Computed values

| Crystal | Space group | Case | Functional | Remark | Result | measured |
|---|---|---|---|---|---|---|
| alpha-quartz SiO2 | - | - | HSEsol | - | computed band gap 7.34 eV | band gap 9.0 eV (quartz, approximate) |
| trigonal GaAl2PAs2(11-20) slab | P3m1 | 4.0 Å slab | DFT-PBE | - | computed smallest direct gap 2.053 eV | - |
| tetragonal MgC2(001) slab | I4/mmm | 11.3 Å slab | HSE06@PBE | - | computed band gap 3.66 eV | - |
| C14 SrMg2(10-10) slab | P63/mmc | 16.7 Å slab | DFT-PBE | - | density of states within about 0.2 eV of the Fermi level 0.833 states/eV per atom | - |
| monoclinic Sn3PtS3Se3Te2 | Pm | - | MACE-MPA-0 (machine-learned potential) | doubtful: it relaxed to a cell whose proportions differ from the given one's by over 8% | formation energy -0.29 eV per atom | - |
| monoclinic Hf3S5Se | Cm | - | optB88-vdW | doubtful: it includes the strain energy of another functional's geometry | formation energy -1.77 eV per atom | - |
| 1T-PtSe2 | - | 2D sheet, 4 monolayers | DFT (LDA) | doubtful | density of states within about 0.2 eV of the Fermi level 0.217 states/eV per atom | - |
| orthorhombic ordered ZnS0.6Se0.2Te0.2(100) slab | Imm2 | 3.9 Å slab | LAK | doubtful: it includes the strain energy of another functional's geometry | surface energy 0.34 J/m² | - |